First-principles data

formula & symmetry & system & theory & remark & result \\
\hline
copper & Fm-3m, no. 225 & solute Pt on the (100) surface, Pt terrace adatom, non-reconstructed (9 -1 1) slab, steps ∥ [011], 11.4 Å terraces, 7.6 Å of step per adatom & PBEsol & converged only to about 0.04 eV & work-function shift Δφ with respect to the clean surface 0.05 eV \\
reaction Rh(acac)3* → Rh(CH3C(O)CHC(CH2)O)(acac)2* + H* on Rh(111) precovered with 11.4 Al per nm² & - & 1.57 nm² cell, acac: acetylacetonate & harmonic transition-state theory on rev-vdW-DF2 & this method missed its lab check on clean surfaces' barriers; the surface itself rearranges; the layer has a lower arrangement that the search missed; the search may have missed a lower arrangement of the layer; may be too fast, as any rise to the separated fragments isn't counted & log10 of the rate constant of the forward reaction in s⁻¹ at 200 °C 5.2; log10 of the rate constant of the forward reaction in s⁻¹ at 300 °C 6.4; log10 of the rate constant of the forward reaction in s⁻¹ at 400 °C 7.3 \\
bare Al(111) surface & - & ordered monolayer of the phosphonic acid C12H24F3O3P (R-PO(OH)2 → RPO3H* + ½ H2, R = 12,12,12-trifluorododecyl) & BEEF-vdW on rev-vdW-DF2 geometries & not checked against measurements; a thicker slab binds a little more weakly; a small difference, which magnifies errors & reaction energy per additional molecule as coverage goes from 3.63 to 4.15 nm⁻² (negative if favourable) -2.8 eV; reaction energy per additional molecule as coverage goes from 4.15 to 4.84 nm⁻² (negative if favourable) -1.2 eV \\
m-ZrO2(001), clean surface & - & etch step PF3(g) → F (on 2 Zr) + PF2 (on 1 O and 1 Zr), with the surface's Zr-O parted (PF3 breaking its P-F bond), 1.07 nm² surface cell & r²SCAN+rVV10 & the surface is metastable, as it has a lower form & fluorine-phosphorus distance in the transition-state geometry, for the bond that breaks 1.81 angstrom; lower limit of the imaginary vibrational frequency at the transition state 75 cm-1 \\